DFT results

## cesium potassium bismuth oxide CsKBi2O6 (Fm-3m, no. 225)
DFT-PBEsol results
bulk modulus: 97 GPa

## In6N5P (P3m1, no. 156), neutral V_N center (site 4 of 5), supercell size: 36 atoms, reference: pure elements
DFT (LDA) results
remark: doubtful: it includes the strain energy of another functional's geometry
formation energy: 2.4 eV

## CdSe, (10-10) film, about 15 Å thick
DFT-PBEsol results
electron affinity: 4.7 eV

## Sn3Ge3Si2 (Fmm2, no. 42)
PET-OMat-S (machine-learned potential) results
longitudinal speed of sound in a polycrystal: 4.485 km/s
transverse speed of sound in a polycrystal: 2.665 km/s
elastic Debye temperature: 291.6 K

## In2Ga2As3Sb (R3m)
MACE-MPA-0 (machine-learned potential) results
bulk modulus: 51 GPa

## germanium(IV) sulfide (P42/nmc, no. 137), freestanding sheet, number of layers: 1
DFT (LDA) results
ionization potential: 5.4 eV

## zhangpeishanite (BaFCl), Br_Cl center, substitution level 1/8
DFT-PBEsol results
calculated widest gap near the Fermi level: 5.134 eV
calculated gap between filled and empty levels: 5.134 eV

## Al3PAs2 (I-4m2), neutral P-on-Al antisite (next to 4 As), 30-atom cell
DFT-r2SCAN results
mean outward shift of the defect site's first shell of neighbours: 0.069 Å
largest shift of a host atom: 0.069 Å

## lanthanum yttriate (P21/m, no. 11), (010)-oriented surface, 3.8 Å thin film
PBE0@PBE results
ionization potential: 6.2 eV

## HfTiN2 (Pmmn), W substituting for Ti, 1 in 8
DFT-r2SCAN results
lattice constant a: 3.121 Å
lattice constant b: 4.400 Å
lattice constant c: 6.202 Å
mean distance from the doped site to its 6 nearest neighbours: 2.229 Å
change in volume per atom: 0.181 %

## Pb3HfZrTiO9 (P3m1, no. 156)
PBE+U results
energy of mixing from Pb3Zr2TiO9 and Pb3Hf2TiO9 in the P3m1 structure: 0.533 meV/atom

## GeBiTe2 (R-3m, no. 166), (11-20)-oriented surface, 4.1 Å thin film
PET-OMAD-S (machine-learned potential) results
surface energy: 0.3 J/m2

## Sr4Bi3 (I-43d)
DFT-PBEsol results
remark: doubtful
density of states within about 0.4 eV of the Fermi level: 0.534 states/eV per atom

## chalcopyrite lithium indium ditelluride
PBEsol0 results
calculated widest gap near the Fermi level: 2.896 eV
calculated gap between filled and empty levels: 2.896 eV
measured: band gap 1.46 eV (chalcopyrite)

## Li2O (R-3m), Cd substituting for Li, under +1.6% of biaxial strain in the (111) plane, 1 in 16
DFT-PBE results
remark: doubtful: the moment doesn't fit the electron count, so bands are partly filled on this k-mesh
net spin moment of the cell: 0.531 μB
largest spin moment on one atom: 0.076 μB

## C5Si7 (P3m1, no. 156), H_C center (site 5 of 5), doped with 5% hydrogen
DFT-PBEsol results
mean distance from the doped site to its nearest neighbour: 1.124 Å